r²SCAN+rVV10 on rescaled rev-vdW-DF2 geometries run on layer of atomic N on the Al/Sc-terminated Al3Sc(111) surface, 4.6 N/nm² (remark: the same calculation in rev-vdW-DF2 missed its lab check on pure metals) finished: mean adsorption energy per N atom (N taken from gaseous NH3 minus 3/2 H2, negative if exothermic) = -0.66 eV
rev-vdW-DF2 on r²SCAN+rVV10 geometries run on a-SiOCN containing 11 at.% H (Si40O40N18C10H14 cell), reaction Si-N + HF → Si-F + H-N of one molecule with one Si-N bond, one representative bond, length 1.72 Å, reacting Si center with 2 O and 2 N neighbors, departing N with 3 Si at 118° and 118° relative to the bond (remark: the same calculation in r2SCAN+rVV10 missed its lab check on reaction energies; the glass is a bond-switching model; the attacked bond doesn't fully break) finished: E(product) − E(empty glass) − E(free molecule) = 0.73 eV
PBEsol (partly with r²SCAN force constants) + T-matrix and Boltzmann transport run on sapphire (Al2O3), point defect Ga_Al, defect conc. 1E20/cm³, charge 0 (remark: the same calculation in r2SCAN missed its lab check) finished: average rate of phonon scattering by defects at 2 THz from bond-stiffness changes alone = 0.015 ns⁻¹, average rate of phonon scattering by defects at 3 THz from bond-stiffness changes alone = 0.087 ns⁻¹, average rate of phonon scattering by defects at 4 THz from bond-stiffness changes alone = 0.32 ns⁻¹, average rate of phonon scattering by defects at 6 THz from bond-stiffness changes alone = 3.0 ns⁻¹, average rate of phonon scattering by defects at 8 THz from bond-stiffness changes alone = 13 ns⁻¹, average rate of phonon scattering by defects at 12 THz from bond-stiffness changes alone = 19 ns⁻¹
rev-vdW-DF2 on r²SCAN+rVV10 geometries run on a-SiO2 (normal density, bond-switching model), one CO molecule, site of lowest insertion energy in one supercell, nearest atom of the unperturbed glass 2.78 Å from its center, tightest contact C–O 2.89 Å (remark: not checked against measurements; the glass is a bond-switching model) finished: solution energy E_sol (gas-phase reference, negative = bound) = -0.23 eV
r²SCAN+rVV10 run on short-circuited capacitor of tetragonal P42/nmc HfO2(100) with Ti-terminated TiN(111) electrodes, 8 cation planes thick, clamped to the polar phase's lattice, pseudocubic indices, fourfold axis in the plane along the polar phase's long axis, rock-salt TiN strained to fit the film, abrupt single-domain model, at the wider of its two interfaces (remark: not checked against measurements) finished: interlayer spacing between the last cation layer of the film and the first electrode layer = 2.64 Å, buckling of the first electrode layer = 0.25 Å, σ_Bader (electrode half next to the interface) = 6.05 e/nm², mean O Bader charge (outermost O sites of the film) = -1.41 e, height of the film's outermost O atom relative to its last cation plane = 1.50 Å
r²SCAN+rVV10 run on Pca21 ZrO2(001) capacitor with LaO-terminated LaNiO3(001) electrodes under short-circuit boundary conditions, 8 cation planes thick, cubic perovskite LaNiO3 strained to fit the film, abrupt single-domain model, polarization counted from cubic fluorite, planes counted from the interface that the polarization points away from (remark: not checked against measurements; the electrode is strained by up to 5.7%; an electrode reconstructed) finished: mean cation Bader charge q_Bader in cation plane 1 = 2.64 e, mean cation Bader charge q_Bader in cation plane 2 = 2.68 e, mean cation Bader charge q_Bader in cation plane 3 = 2.68 e, mean cation Bader charge q_Bader in cation plane 4 = 2.68 e, mean cation Bader charge q_Bader in cation plane 5 = 2.68 e, mean cation Bader charge q_Bader in cation plane 6 = 2.68 e
rev-vdW-DF2 run on the reaction Ru(MeCp)2(g) + 10/3 HCHO(g) → Ru(s) + 6 C2H2(g) + 10/3 CO(g) + 13/3 H2(g) (remark: this method missed its lab check, putting depositions too far uphill) finished: ΔEel for the reaction = 15.53 eV, ΔrG at 200 °C, pi = 1 bar for every gas = 7.50 eV, ΔrG at 300 °C, pi = 1 bar for every gas = 6.10 eV, ΔrG at 400 °C, pi = 1 bar for every gas = 4.69 eV
PBE0-D3(BJ)/SMD//B3LYP-D4 run on the aqueous cleavage of the Si-O bond of Si(OSiH3)2(OH)-OSiH3 (a cluster model of SiO2) by NH3, 3 further explicit waters, etchant at 1 mol/L, associative path (remark: this method missed its lab check) finished: Gibbs free energy barrier at 25 °C (largest rise from the reactants or any preceding minimum) = 112.4 kJ mol⁻¹, per-bond log10 TST rate (rate in s⁻¹) for 1 M etchant at T = 25 °C = -6.9
rev-vdW-DF2 run on TaI3 adsorbed on Si-terminated TaSi2(10-12) (remark: the surface itself rearranges) finished: smallest bond length between Ta of the adsorbate and Si of the surface = 2.57 Å, minimum Ta-Ta bond length between adsorbate and surface = 2.94 Å, smallest bond length between I of the adsorbate and Ta of the surface = 2.93 Å, length of the longest Ta-I bond within the adsorbed species = 2.88 Å
r2SCAN run on low-density amorphous InGaZnO4 (5.53 g/cm³), O atom (bonded to 1 Ga and 2 Zn; 2.93 Å from the defect) at an O vacancy holding one H (charge +1; as H on metal; the missing O was bonded to 2 In and 1 Ga; nearest metals Ga at 2.0 Å, In at 2.1 Å, In at 2.7 Å, Ga at 3.0 Å and Zn at 3.3 Å) (remark: such values missed their lab check; a learned potential made the glass) finished: C_Q(¹⁷O) = 5.12 MHz, quadrupole asymmetry parameter η = 0.38
r2SCAN run on Pca2_1 Hf0.5Zr0.5O2:(Al,Ga) with 6.25% Al and 6.25% Ga on the cation sublattice and 3.12% charge-compensating V_O on the O sublattice, fully relaxed, single Hf14Zr14Al2Ga2O62 SQS (remark: not checked against measurements; the polar phase is strongly distorted) finished: bulk modulus (Voigt–Reuss–Hill average) = 181 GPa, Hill-averaged shear modulus = 79 GPa
PBE0-D3(BJ) run on gaseous AlH3(C2H4) finished: distance from the central Al to the ligand H atom = 1.591 Å, distance from the central Al to the ligand C atom = 2.501 Å, IAO partial charge of the central Al atom = 0.55 e, QTAIM charge on the central Al = 2.23 e